YPbGe [Pm]
functional: HSE06
calculated band gap: 0.00 eV

NaICl2 [C2/c, No. 15], +1% biaxial strain in the (001) plane
functional: WC
calculated smallest direct gap: 1.617 eV

rock salt tin(II) selenide, -4.5% uniaxial strain along [111], other dimensions held
functional: PBEsol
remark: without LO-TO splitting
highest zone-center phonon: 80 cm⁻¹

Hf3TiRh2 [P4mm], -2.25% biaxial strain in the (001) plane, other dimensions held
functional: TASK
calculated band gap: 0.00 eV

ordered PbSe0.8Te0.2 [R-3m, No. 166], -2% biaxial strain in the (0001) plane
functional: TASK
calculated smallest direct gap: 1.349 eV

RbTlTeSe4 [Cm]
functional: MACE-MPA-0 (machine-learned potential)
shear modulus (Hill average): 6.46 GPa
Young's modulus (Hill average): 17.03 GPa
Poisson's ratio (Hill average): 0.319
longitudinal speed of sound in a polycrystal: 2.145 km/s
transverse speed of sound in a polycrystal: 1.106 km/s
elastic Debye temperature: 115.0 K

Pb4CdSTe4 [R-3m, No. 166], -1.6% biaxial strain in the (0001) plane
functional: DD-r²SCANH
calculated smallest direct gap: 1.212 eV

B2PSb [R3m, No. 160], +3% biaxial strain in the (11-20) plane
functional: HSE06
calculated band gap: 0.70 eV